DFT results

Within r2SCAN+rVV10, the reaction S-S + H2O → S-OH + H-S of one molecule with one S-S bond in GeS2 with an amorphous structure (at one 2.05 Å bond picked as typical, with the attacked S bonded to 1 S and 1 Ge, and the leaving S to 1 S and 1 Ge at an angle of 101° to the bond, with the molecule beside it, before it reacts) (remark: a learned potential made the glass) is found to have a QTAIM charge of the attacked S center of -0.27 e, a q_Bader(leaving S) of -0.32 e, a Bader charge on the O atom of the molecule of -1.26 e and a net Bader charge on the transferring H of 0.60 e.